DFT results

Task: estimate the HISS result for O interstitial (O_i) near the interface, m-HfO2(001) on a-SiO2 (5.1 Å into the monoclinic HfO2 from interface 2, bonded to 3 Hf + 1 O at charge +2, bonded to 3 Hf at charge -2, Fermi level at the VBM of monoclinic HfO2, against O2 molecules) (remark: one site in one model; not converged with the cell's size; not checked against measurements).
Answer: formation energy of the +2 charge state -1.54 eV

Task: estimate the DD-PBE0 result for O interstitial in amorphous Ga-Zn-O (Ga:Zn = 2:1) (at a site where it rests at charge 0 as a peroxide ion, with O bonded to Ga at 1.90 Å, and O bonded to Zn at 2.05 Å, Zn at 2.08 Å, Ga at 2.19 Å, Fermi level at the conduction band minimum, against ½O2) (remark: a learned potential made the glass; not checked against measurements, and a related check on crystals missed; one site in one model; includes a lasting rearrangement of the glass).
Answer: energy required to form the defect in charge state -2 -2.83 eV

Q: What does rev-vdW-DF2 give for SiClI2 adsorbed on the Si-terminated Mo5Si3(110) surface (remark: this method missed its lab check)?
A: The formation energy relative to HCl(g), SiH4(g), HI(g) and H2(g) is -3.84 eV.

Task: estimate the r2SCAN result for interstitial Cl in amorphous In-Zn oxide (In:Zn = 1:2) (at a site where it rests at charge -1 as a chloride ion, with Cl bonded to Zn at 2.33 Å, Zn at 2.51 Å, Zn at 2.66 Å, Fermi level at the conduction band minimum, against ½Cl2) (remark: a learned potential made the glass; not checked against measurements; one site in one model; includes a lasting rearrangement of the glass).
Answer: energy required to form the defect in charge state -1 -0.99 eV